Q: What does HSE06 hybrid DFT give for a neutral vacant oxygen site (site 6 of 9) in La3YSc2O9 (lanthanum yttrium scandium oxide) in #8 (supercell size: 45 atoms)?
A: The largest atomic shift in the host crystal is 0.481 Å.

Task: estimate the r2SCAN meta-GGA result for a neutral Ba interstitial in BaAgAuS2 in C2/m (30-atom cell).
Answer: largest atomic shift in the host crystal 2.027 Å

Task: estimate the r2SCAN meta-GGA result for a neutral oxygen interstitial in ordered spinel Al5LiO8 (supercell size: 56 atoms).
Answer: largest atomic shift in the host crystal 0.766 Å

Q: What does r2SCAN meta-GGA give for a neutral O interstitial in TiSi in Cmcm (24-atom cell)?
A: The largest atomic shift in the host crystal is 0.171 Å.

Task: estimate the r2SCAN meta-GGA result for a neutral Rh interstitial in Mg2RhGa in P63/mmc (32-atom cell).
Answer: largest atomic shift in the host crystal 0.355 Å

Q: What does r2SCAN meta-GGA give for a neutral Pb interstitial in PbGe2F6 in C2/m (36-atom cell)?
A: The largest atomic shift in the host crystal is 1.045 Å.

Task: estimate the r2SCAN meta-GGA result for a neutral interstitial argon atom in Mg15Sb (magnesium antimonide) in #187 (supercell size: 48 atoms).
Answer: largest atomic shift in the host crystal 0.621 Å

Q: What does HSE06 hybrid DFT give for a neutral vacant cesium site in CsB3H8 in #63 (supercell size: 72 atoms)?
A: The largest atomic shift in the host crystal is 0.631 Å.

Q: What does r2SCAN meta-GGA give for a neutral interstitial copper atom in Al2GaP2As in #8 (supercell size: 36 atoms)?
A: The largest atomic shift in the host crystal is 0.079 Å.

Task: estimate the r2SCAN+D3(BJ) result for a neutral Br interstitial in PbBrI in R-3m (24-atom cell).
Answer: largest atomic shift in the host crystal 0.747 Å

Q: What does r2SCAN+D3(BJ) give for a neutral Hf interstitial in Hf2NbS3Te3 in P3m1 (36-atom cell)?
A: The largest atomic shift in the host crystal is 0.490 Å.

Q: What does DFT (PBEsol) give for neutral iron on the aluminum site in Fe2PdAl2B2 (iron palladium aluminum boride) in #65 (supercell size: 35 atoms)?
A: The largest atomic shift in the host crystal is 0.177 Å.

Q: What does r2SCAN meta-GGA give for a neutral interstitial hydrogen atom in SrAg2Zn intermetallic in #160 (supercell size: 32 atoms)?
A: The largest atomic shift in the host crystal is 0.166 Å.

Task: estimate the r2SCAN meta-GGA result for a neutral C interstitial in Nb4Rh in R-3m (35-atom cell).
Answer: largest atomic shift in the host crystal 0.365 Å

Task: estimate the HSE06 hybrid DFT result for a neutral vacant tellurium site (5-fold site) in BaCaZnTe3 (barium calcium zinc telluride) in #63 (supercell size: 36 atoms).
Answer: largest atomic shift in the host crystal 0.792 Å

Q: What does r2SCAN meta-GGA give for a neutral interstitial carbon atom in Pd5CuSe8 (palladium copper selenide) in #119 (supercell size: 28 atoms)?
A: The largest atomic shift in the host crystal is 1.782 Å.

Q: What does DFT (PBEsol) give for a neutral O interstitial in FePd2Au in P4/mmm (32-atom cell)?
A: The largest atomic shift in the host crystal is 0.218 Å.

Q: What does DFT (PBEsol) give for a neutral calcium interstitial in CaInVF6 (calcium indium vanadium fluoride) in #149 (supercell size: 27 atoms)?
A: The largest atomic shift in the host crystal is 0.332 Å.

Q: What does r2SCAN meta-GGA give for a neutral Ru interstitial in Ru3Pd2Ni3Ge8 in Pm (32-atom cell)?
A: The largest atomic shift in the host crystal is 0.383 Å.

Q: What does r2SCAN meta-GGA give for a neutral Mn interstitial in Mn4CrO8 in C2/m (26-atom cell) (remark: not the ground state)?
A: The largest atomic shift in the host crystal is 1.845 Å.

Task: estimate the DFT (PBEsol) result for a neutral interstitial copper atom in TlIrCrO6 (thallium iridium chromium oxide) in #149 (supercell size: 27 atoms) (remark: doubtful).
Answer: largest atomic shift in the host crystal 0.217 Å

Task: estimate the r2SCAN meta-GGA result for a neutral interstitial oxygen atom in Sr3Zn11 intermetallic in #12 (supercell size: 28 atoms).
Answer: largest atomic shift in the host crystal 0.511 Å

Q: What does r2SCAN meta-GGA give for a neutral Cl vacancy (site 1 of 2) in KYIn2Cl6 in R3 (30-atom cell)?
A: The largest atomic shift in the host crystal is 0.847 Å.

Q: What does DFT (PBEsol) give for a neutral interstitial lithium atom in M-carbon (C) (supercell size: 32 atoms)?
A: The largest atomic shift in the host crystal is 0.329 Å.

Q: What does r2SCAN meta-GGA give for a neutral He interstitial in YPdAs in P4/nmm (24-atom cell)?
A: The largest atomic shift in the host crystal is 0.080 Å.

Task: estimate the DFT (PBEsol) result for a neutral tellurium interstitial in InGeGaTe3 in #156 (supercell size: 24 atoms).
Answer: largest atomic shift in the host crystal 0.933 Å

Task: estimate the r2SCAN meta-GGA result for a neutral oxygen interstitial in Na2SO3 in #147 (supercell size: 36 atoms).
Answer: largest atomic shift in the host crystal 0.637 Å

Task: estimate the r2SCAN meta-GGA result for a neutral interstitial oxygen atom in BaNi2Cu3 intermetallic in #63 (supercell size: 24 atoms).
Answer: largest atomic shift in the host crystal 0.224 Å

Q: What does r2SCAN meta-GGA give for a neutral Ar interstitial in Hf12TiAl3 in P4/mmm (32-atom cell)?
A: The largest atomic shift in the host crystal is 0.594 Å.

Task: estimate the r2SCAN meta-GGA result for a neutral interstitial copper atom in ordered Sn0.125Si0.875 in #11 (supercell size: 32 atoms).
Answer: largest atomic shift in the host crystal 0.636 Å

Task: estimate the DFT (PBEsol) result for a neutral lanthanum interstitial in La4Zn3Bi8 intermetallic in #42 (supercell size: 30 atoms).
Answer: largest atomic shift in the host crystal 0.486 Å

Task: estimate the r2SCAN meta-GGA result for a neutral molybdenum interstitial in CaMo6Te6 (calcium molybdenum telluride) in #174 (supercell size: 26 atoms).
Answer: largest atomic shift in the host crystal 0.156 Å